Simulation summary

[r2SCAN+rVV10] Mg2InGaI6 (P2_1/m, No. 11), (001) surface: surface energy = 0.1 J m⁻²
[r2SCAN+rVV10] inverse perovskite Sr3GeO (Pnma, No. 62), (001) surface (remark: perhaps lowered by a distortion): surface energy = 0.8 J m⁻²